Calculations on a neutral Ti-on-Pd antisite (14-fold site) in Ti3Pd4 (R-3) (28-atom cell) with LDA yield a mean density of states in a window of roughly ±0.4 eV centred on E_F of 1.190 states/eV per atom. With LDA, we obtain for Au substituting for Ni in Pt3Ni2CuAl6 (P2/m) (1 in 4) a mean density of states in a window of roughly ±0.4 eV centred on E_F of 0.301 states/eV per atom. Calculations on a neutral Ru vacancy defect in NiRu2Y3 (P4/mmm) (24 atoms/cell) with r2SCAN yield a mean density of states in a window of roughly ±0.4 eV centred on E_F of 0.478 states/eV per atom. With r2SCAN+rVV10, we obtain for Zr on the Ti site in PdTiSi (P-62m) (1-in-9 replacement) a mean density of states in a window of roughly ±0.4 eV centred on E_F of 0.557 states/eV per atom. Calculations on Li on the Mg site in Pd3La2MgAs4 (P-4m2) (1-in-4 replacement) with PBEsol yield a mean density of states in a window of roughly ±0.4 eV centred on E_F of 0.346 states/eV per atom. With HSE06, we obtain for AgPt8 (I4/mmm) a mean density of states in a window of roughly ±0.4 eV centred on E_F of 0.804 states/eV per atom. With r2SCAN, we obtain for WV6Si (Pm-3) a mean density of states in a window of roughly ±0.4 eV centred on E_F of 0.877 states/eV per atom. With HSE06, we obtain for the neutral Ti self-interstitial in InVTiC (P63mc) (32 atoms/cell) a mean density of states in a window of roughly ±0.4 eV centred on E_F of 0.389 states/eV per atom. Calculations on Sc2Hf3ZrZn6 (I4mm) with r2SCAN yield a mean density of states in a window of roughly ±0.4 eV centred on E_F of 0.622 states/eV per atom and an energy of mixing ΔE_mix (reference states: ScZr2Zn3 and ScHf2Zn3, both in space group P4/mmm) of -0.185 meV atom⁻¹. Calculations on Mo3V8Hf (P3m1) with PBEsol yield a mean density of states in a window of roughly ±0.4 eV centred on E_F of 0.830 states/eV per atom. Calculations on AlRh3La2Si4 (P-4m2) with WC yield a mean density of states in a window of roughly ±0.4 eV centred on E_F of 0.576 states/eV per atom. With HSEsol, we obtain for Co2CaB2N (I4/mmm) a mean density of states in a window of roughly ±0.4 eV centred on E_F of 0.235 states/eV per atom, a degree of spin polarisation around E_F of -17.16 % and a maximum atom-resolved spin moment of 1.091 μB. Calculations on Ti substituting for Sc (next to 1 Pd, 4 Rh and 3 Zn) in Sc4Rh2PdZn (R-3m) (1 in 16) with r2SCAN yield a mean density of states in a window of roughly ±0.4 eV centred on E_F of 0.587 states/eV per atom. Calculations on PtCr (P4/mmm) with r2SCAN-L yield a mean density of states in a window of roughly ±0.4 eV centred on E_F of 1.028 states/eV per atom, a degree of spin polarisation around E_F of 30.90 % and a maximum atom-resolved spin moment of 0.987 μB. In experiments on PtCr (CuAu (L1_0) type, P4/mmm), the ordered moment is 2.24 μB (for Cr, 298 K, neutron diffraction). Calculations on a neutral N interstitial in Al12Ga3Zn (P4/mmm) (32 atoms/cell) with r2SCAN yield a mean density of states in a window of roughly ±0.4 eV centred on E_F of 0.349 states/eV per atom. Calculations on Sb substituting for Ge in Mn3Ge (P63/mmc) (1 in 6) with PBEsol yield a mean density of states in a window of roughly ±0.4 eV centred on E_F of 1.173 states/eV per atom, a degree of spin polarisation around E_F of 35.66 %, a net spin magnetization integrated over the cell of 27.42 μB and a maximum atom-resolved spin moment of 1.567 μB. With LDA, we obtain for GaIn2AlMg10Ca2 (C2) (remark: doubtful) a mean density of states in a window of roughly ±0.4 eV centred on E_F of 0.345 states/eV per atom. With BEEF-vdW, we obtain for the neutral La self-interstitial in Rh2LaP2 (P3221) (30 atoms/cell) a mean density of states in a window of roughly ±0.4 eV centred on E_F of 0.510 states/eV per atom. Calculations on Ta on the Ti site (next to 8 Ir and 4 Ti) in Ir6MnTi5 (P2/m) (1-in-10 replacement) with PBEsol (remark: not the ground state) yield a mean density of states in a window of roughly ±0.4 eV centred on E_F of 0.797 states/eV per atom, a degree of spin polarisation around E_F of -12.09 %, a net spin magnetization integrated over the cell of 6.807 μB and a maximum atom-resolved spin moment of 3.232 μB. With r2SCAN, we obtain for a neutral Se vacancy (site 4 of 4) in WTiMo2Se8 (Imm2) (24-atom cell) a mean density of states in a window of roughly ±0.4 eV centred on E_F of 0.198 states/eV per atom. With r2SCAN+D4+SOC, we obtain for InZn4Ag3La2 (P-4m2) a mean density of states in a window of roughly ±0.4 eV centred on E_F of 0.648 states/eV per atom. With HSE06, we obtain for IrZr2P (P-1) a mean density of states in a window of roughly ±0.4 eV centred on E_F of 0.497 states/eV per atom. With r2SCAN+rVV10, we obtain for BiCu2Pd9 (P4/mmm) a mean density of states in a window of roughly ±0.4 eV centred on E_F of 0.788 states/eV per atom. Calculations on a neutral Ti vacancy defect (site 3 of 4) in Ti3Se5 (P-1) (32 atoms/cell) with HISS yield a mean density of states in a window of roughly ±0.4 eV centred on E_F of 0.304 states/eV per atom. With HSE12s, we obtain for niobium(II) oxide (NbO) (Pm-3m) a mean density of states in a window of roughly ±0.4 eV centred on E_F of 0.249 states/eV per atom. Calculations on Fe on the Co site (site 6 of 6) in Pd2Co3 (P3m1) (16.7% Fe substitution) with optB86b-vdW yield a mean density of states in a window of roughly ±0.4 eV centred on E_F of 0.961 states/eV per atom, a degree of spin polarisation around E_F of -54.71 %, a net spin magnetization integrated over the cell of 12.57 μB and a maximum atom-resolved spin moment of 2.805 μB. With PBEsol, we obtain for Al on the Si site (site 1 of 3) in GaPt3Sr2Si4 (C222) (1-in-12 replacement) a mean density of states in a window of roughly ±0.4 eV centred on E_F of 0.385 states/eV per atom. Calculations on F on the B site in dichromium boride (Cr2B) (I4/mcm) (1-in-8 replacement) with BEEF-vdW yield a mean density of states in a window of roughly ±0.4 eV centred on E_F of 1.022 states/eV per atom. Calculations on Zn substituting for Cu in Pd7Cu (Fm-3m) (1 in 4) with HSE03 (remark: doubtful) yield a mean density of states in a window of roughly ±0.4 eV centred on E_F of 1.017 states/eV per atom. Calculations on Sb on the Nb site (site 3 of 4) in Nb4Ta3CN6 (I4mm) (12.5% Sb substitution) with r2SCAN+SOC yield a mean density of states in a window of roughly ±0.4 eV centred on E_F of 0.403 states/eV per atom. With SCAN+rVV10, we obtain for Pb on the In site (site 2 of 2) in In3ZnSc12 (P4/mmm) (1-in-6 replacement) a mean density of states in a window of roughly ±0.4 eV centred on E_F of 1.405 states/eV per atom. Calculations on In4Sb2Te9 (C2/m) with r2SCAN+rVV10 yield a mean density of states in a window of roughly ±0.4 eV centred on E_F of 0.237 states/eV per atom.